DFT results

1. K2LaPuSe4 (space group P2/m): r2SCAN+rVV10 mean atomic volume 31 Å³ per atom
2. Hf4TiRu5 (space group P4/mmm): DFT-r2SCAN mean atomic volume 16 Å³ per atom
3. C13H9CuN3O3S2 (space group P-1): r2SCAN+rVV10 mean atomic volume 11 Å³ per atom
4. Na2Tm2US6 (space group C2/m): DFT-r2SCAN mean atomic volume 24 Å³ per atom
5. LaPt2ZnGa (space group I-4m2): DFT-r2SCAN mean atomic volume 20 Å³ per atom
6. EuGaSnH (space group P3m1): DFT-r2SCAN mean atomic volume 21 Å³ per atom
7. K2TeSe4 (space group C2/m): r2SCAN+rVV10 mean atomic volume 30 Å³ per atom
8. KMnW2O8 (space group C2/m): r2SCAN+U mean atomic volume 17 Å³ per atom
9. Y3AuN (space group Pm-3m): DFT-r2SCAN mean atomic volume 21 Å³ per atom
10. Sr2Zn2Al (space group C2/m): DFT-r2SCAN mean atomic volume 27 Å³ per atom
11. La2MgAg4Ga3 (space group P-4m2): DFT-r2SCAN mean atomic volume 22 Å³ per atom
12. Cu3ZnFe4O12 (space group Im-3): r2SCAN+U mean atomic volume 10 Å³ per atom
13. CsGaNpBr6 (space group P312): r2SCAN+rVV10 mean atomic volume 41 Å³ per atom
14. Ti4FeCu (space group P4/mmm): DFT-r2SCAN mean atomic volume 15 Å³ per atom
15. MnGe2Te2F2 (space group P-4m2): DFT-r2SCAN mean atomic volume 21 Å³ per atom
16. TaFe4Ir (space group F-43m): DFT-r2SCAN mean atomic volume 13 Å³ per atom